With r2SCAN+D4, we obtain for V2Pt3 (Cmmm) a ΔH_f of -0.60 eV per atom.